Computed values

According to r2SCAN+rVV10, titanium(IV) sulfide (TiS2) (space group R-3m, No. 166) (remark: has imaginary modes) has a minimum phonon frequency (negative if imaginary) of -53 cm-1.